Simulation summary

ScN(001) with a Zn(0001) overlayer
functional: r²SCAN+rVV10
remark: this method failed its lab check
ideal work of separation (W_sep): 1.17 J m⁻²
work of adhesion (lesser of the work of separation and twice the metal surface energy): 1.15 J m⁻²
Young's contact angle: 0 degrees

cubic CdS(110) on CuAlTe2(110)
functional: r²SCAN+rVV10
separation work: 1.13 J m⁻²
minimum atom–atom separation across the interface: 2.26 angstrom
potential energy step across the interfacial dipole layer: -0.06 eV

HfS2(0001) on Ga4GeO8(001)
functional: r²SCAN+rVV10
separation work: 0.31 J m⁻²
closest atomic contact across the interface: 2.85 angstrom
dipole potential step across the interface: -0.01 eV

RuAl(110) on cubic CdSe(110)
functional: r²SCAN+rVV10
remark: this method failed a lab check: work of separation
separation work: 1.72 J m⁻²

NbB(010) with a CuZn(110) overlayer
functional: r²SCAN+rVV10
ideal work of separation (W_sep): 3.54 J m⁻²
work of adhesion (lesser of the work of separation and twice the metal surface energy): 3.23 J m⁻²
Young's contact angle: 0 degrees
interlayer distance at the interface: 2.16 angstrom

TiSi(110) on InP(110)
functional: r²SCAN+rVV10
remark: this method failed a lab check: work of separation
separation work: 1.65 J m⁻²

AgMg(110) on CoSi2(111) (fluorite structure)
functional: r²SCAN+rVV10
ideal work of separation (W_sep): 2.39 J m⁻²
work of adhesion (lesser of the work of separation and twice the metal surface energy): 2.18 J m⁻²
Young's contact angle: 0 degrees
interlayer distance at the interface: 2.16 angstrom

MgAl2Se4(0001) on GaAsO4(0001)
functional: r²SCAN+rVV10
separation work: 0.33 J m⁻²
closest atomic contact across the interface: 2.56 angstrom
dipole potential step across the interface: -0.86 eV